First-principles data

We ran DFT (LDA) on the (1 1 0) face of cerium monotelluride (CeTe) [Pm-3m, No. 221] (10.6 Å film) and found that its vacuum work function is 3.10 eV.

When Zn3Ga2O6 [Cm, No. 8] is calculated with DFT-PBE, the a is 5.609 Å, the lattice parameter b is 3.240 Å, the cell parameter along the c axis is 14.16 Å, the crystallographic density Dx is 5.619 g/cm^3, the average nearest-neighbour interatomic distance is 1.981 Å and the average bond length from Ga to its 5 closest atoms is 2.018 Å.

When SnAu2Ag4In5 [Cm, No. 8] is calculated with PET-MAD-S 1.6 (machine-learned potential) (remark: doubtful: it relaxed to a cell whose proportions differ from the given one's by over 8%), the heat of formation is -0.03 eV per atom.

When the HfSnO4 (0 1 0) surface [P21/c, No. 14] (7.2 Å film) is calculated with DFT-PBEsol, the calculated electronic band gap is 2.33 eV.